PBEsol gives scandium aluminate [R3, rhombohedral] (ordered, space group R3, 71% unlike pairs) a calculated density of 3.995 g/cm³, an average nearest-neighbour interatomic distance of 1.929 angstrom, a lattice constant a of 5.062 angstrom and a lattice constant c of 26.95 angstrom. In the lab, ScAlO3 (perovskite, Pnma) shows a density of 4.28 g/cm³.
rev-vdW-DF2 predicts that TaW3Se6Te2 [P-6m2, hexagonal] has a volume of 22 Å3/atom.
PBE predicts that Ru2Ge3 [P-4c2] has a theoretical Eg of 0.3 eV. When Ru2Ge3 (P-4c2) is measured, the band gap is 0.34 eV (tetragonal high-temperature phase, high-temperature phase, gap derived from resistivity, resistivity vs temperature).
MACE-MPA-0 (machine-learned potential) gives Cu5Fe3 [Pmm2, orthorhombic] an E_form of 0.1 eV per atom.
LDA predicts that NiCo2Ti [P4/mmm, tetragonal] (biaxially strained by -1.6% in the (100) plane) has a magnetic moment of 0.3 μB/atom.
PBEsol gives PbFe2SnO6 [P4/mmm] a largest local magnetic moment (spin contribution) of 2.531 μB.
PET-OMAD-S+D3(BJ) (machine-learned potential) predicts that InGaS2 [P63mc] (on the lattice of InGaSe2) (remark: without LO-TO splitting) has a maximum zone-center phonon frequency (no LO-TO splitting) of 301 cm^-1.
vdW-DF-cx gives Mg2PCl [R3m, rhombohedral] (remark: doubtful: the gap is so narrow that the bands may be inverted) an average electron effective mass of 0.18 m_0.